First-principles data

crystal, case, theory, remark, result
"NH2/NH-terminated amorphous Si3N4 (4.3 NH2/nm², 4.3 NH/nm²)", "reaction N-H* + WOCl4 → N-WOCl3* + HCl, 1.16 nm² cell, gas at 10 Pa", transition-state theory on optB88-vdW//r²SCAN+rVV10, r2SCAN+rVV10 missed its lab check on sticking probabilities; includes a surface proton's move; its edge-sharing tetrahedra may be unusually reactive; one patch of a glass that a learned potential made; the saddle may be that of another motion; the slab has a lower form, "lg(r_net / s⁻¹) per site, competing pathways excluded, T = 150 °C 0.6; lg(r_net / s⁻¹) per site, competing pathways excluded, T = 250 °C 3.5; lg(r_net / s⁻¹) per site, competing pathways excluded, T = 350 °C 4.0; lg(r_net / s⁻¹) per site, competing pathways excluded, T = 450 °C 4.0"
bare Cu(111), "reaction Ta(NMe2)5 → C10H29N5Ta* + H* (by C-H scission; Ta(NMe2)5 = pentakis(dimethylamido)tantalum) at a full inhibitor layer of acetylacetone (enol) (bound by Hacac → C5H7O2* + ½ H2; 2.7 per nm²), 1.48 nm² cell, gas at 10 Pa", transition-state theory on rev-vdW-DF2//r²SCAN+rVV10, "not checked against measurements; a product has no bond to the surface, and might desorb; an unconfirmed saddle; assumes that the H is carried off; the inhibitors move aside, over an unknown barrier; with estimated vibrations", "lg(r_net / s⁻¹) per site, competing pathways excluded, T = 150 °C -12.3; lg(r_net / s⁻¹) per site, competing pathways excluded, T = 250 °C -10.3; lg(r_net / s⁻¹) per site, competing pathways excluded, T = 350 °C -8.9"
bare Ru(0001), "reaction HfI4 → HfI3* + I* at a full inhibitor layer of trimethoxy(propyl)silane (bound by Si(nPr)(OMe)3 → SiC6H15O3* + ½ H2; 1.9 per nm²), 1.57 nm² cell, gas at 10 Pa", transition-state theory on rev-vdW-DF2//r²SCAN+rVV10, "not checked against measurements; from a constrained structure, not a true saddle; other bonds change too; the inhibitors move aside, over an unknown barrier; the top may be a constrained point on the way into the layer; with estimated vibrations", "lg(r_net / s⁻¹) per site, competing pathways excluded, T = 150 °C 3.5; lg(r_net / s⁻¹) per site, competing pathways excluded, T = 250 °C 2.8; lg(r_net / s⁻¹) per site, competing pathways excluded, T = 350 °C 2.2"
a-Ta2O5 slab with 4.7 surface OH per nm², "reaction O-H* + Ru(EtCp)2 → O-Ru(EtCp)* + EtCpH (Ru(EtCp)2 = bis(ethylcyclopentadienyl)ruthenium) at a full inhibitor layer of butanethiol (bound by BuSH + OH* → C4H9S* + H2O; 3.1 per nm²), less one molecule per cell,, 1.27 nm² cell, gas at 10 Pa", transition-state theory on ωB97M-V//r²SCAN+rVV10, not checked against measurements; no saddle was found; one patch of a glass that a learned potential made; the products lie above the transition state; the slab has a lower form; with estimated vibrations, "lg(r_net / s⁻¹) per site, competing pathways excluded, T = 150 °C -11.3; lg(r_net / s⁻¹) per site, competing pathways excluded, T = 250 °C -5.9; lg(r_net / s⁻¹) per site, competing pathways excluded, T = 350 °C -4.1"